Simulation summary

Calculations on InGa2AlAs4 (C2/m) with LDA yield an enthalpy of formation of -0.06 eV atom⁻¹.
Calculations on Ti6RuTe2 (P-62m) with SCAN yield an enthalpy of formation of -0.52 eV atom⁻¹.
With SCAN+rVV10, we obtain for Hf3Bi (Pm-3n) an enthalpy of formation of -0.13 eV atom⁻¹.
Calculations on Sc2Se3 (Fddd) with rev-vdW-DF2 (remark: doubtful: it includes the strain energy of another functional's geometry) yield an enthalpy of formation of -1.75 eV atom⁻¹.
Calculations on Cu3AlGa2O6 (C2/m) with MS-PBEl yield an enthalpy of formation of -1.51 eV atom⁻¹.
Calculations on Mo2RhPt (Pmmm) with PET-MAD-S 1.6 (machine-learned potential) yield an enthalpy of formation of -0.23 eV atom⁻¹.
Calculations on Pd5Hg (Cmmm) with PET-OMat-S (machine-learned potential) yield an enthalpy of formation of -0.08 eV atom⁻¹.
Calculations on Ga3BNP3 (Cm) with r²SCAN yield an enthalpy of formation of -0.26 eV atom⁻¹.
With AM05, we obtain for Al2NP (Pmn21) (remark: doubtful: it includes the strain energy of another functional's geometry) an enthalpy of formation of -0.76 eV atom⁻¹.
With PBEsol, we obtain for LaScF6 (Fm-3m) an enthalpy of formation of -4.02 eV atom⁻¹.
Calculations on Al4PAs2Sb (R3m) with r²SCAN+D4 yield an enthalpy of formation of -0.50 eV atom⁻¹.
Calculations on SrYAgSe3 (Cmcm) with PBEsol yield an enthalpy of formation of -1.53 eV atom⁻¹.
With optB88-vdW, we obtain for Zn2GaAl2 (P-3m1) an enthalpy of formation of 0.09 eV atom⁻¹.
Calculations on Zr2As2O (C2/m) with r²SCAN yield an enthalpy of formation of -1.78 eV atom⁻¹.
With vdW-DF3-opt1, we obtain for K2LaAgI6 (P-3m1) an enthalpy of formation of -1.49 eV atom⁻¹.
Calculations on NaAuICl (R3m) with PBEsol yield an enthalpy of formation of -0.83 eV atom⁻¹.
With r²SCAN, we obtain for In5P3Sb2 (R3m) an enthalpy of formation of -0.26 eV atom⁻¹.
Calculations on ZrSiC2 (Pmn21) with HSE06 (remark: doubtful: it includes the strain energy of another functional's geometry) yield an enthalpy of formation of -0.23 eV atom⁻¹.
Calculations on HfRh4Zn2Al (P4/mmm) with PET-MAD-S 1.6 (machine-learned potential) yield an enthalpy of formation of -0.86 eV atom⁻¹.
Calculations on WMnCrAl (F-43m) with RPA@PBEsol (remark: doubtful: it includes the strain energy of another functional's geometry) yield an enthalpy of formation of -0.08 eV atom⁻¹.
Calculations on Ga2AsBi (I-42d) with LDA yield an enthalpy of formation of -0.12 eV atom⁻¹.
Calculations on Mo5As2P3 (P-6m2) with LDA yield an enthalpy of formation of -0.59 eV atom⁻¹.
Calculations on Pb2SnSSe2 (P-3m1) with PBEsol yield an enthalpy of formation of -0.51 eV atom⁻¹.
Calculations on CdHg3Se2STe (Cm) with LAK (remark: doubtful: it includes the strain energy of another functional's geometry) yield an enthalpy of formation of -0.21 eV atom⁻¹.